Calculated properties

According to PBEsol on r2SCAN+rVV10 geometries, a free-standing (001) film of 6 cation layers cut from monoclinic (P21/c) ZrO2 (with 1 HF taken up on each face per 27 Å² cell) (remark: not checked against measurements; sensitive to the arrangement of H) has an absolute electrostatic potential energy difference between the vacuum regions on either side of the slab of 0.00 eV.

According to HSE06 on r2SCAN geometries, Si-site Te impurity at the 90-degree Shockley partial dislocation in Si (Fd-3m) (Burgers vector 1/6⟨112⟩, line along ⟨110⟩, glide plane (111), core structure: glide set, with the double-period reconstruction, one defect per 15.4 Å of line) (remark: the same calculation in r2SCAN missed its lab check) has a binding energy to the dislocation (positive = attractive) for a mid-gap Fermi level, charge state +1 at the core and +2 in the bulk of 0.58 eV, a binding energy to the dislocation in charge state +2 (positive = attractive) of 0.34 eV, a binding energy to the dislocation in charge state +1 (positive = attractive) of 0.77 eV and a binding energy to the dislocation in charge state 0 (positive = attractive) of 1.14 eV.